crystal & space group & system & method & remark & result \\
\hline
CuGa5 & I4/mcm & Co substituting for Cu, 1 in 4 & LDA & - & near-Fermi-level density of states (DOS, window half-width ≈ 0.4 eV) 0.260 states/eV per atom \\
rhombohedral Ti$_{2}$In$_{2}$N & R-3m & (11-20) facet, 9.4 Å thick film & HSE06 & doubtful: it includes the strain energy of another functional's geometry & surface energy 1.26 J/m2 \\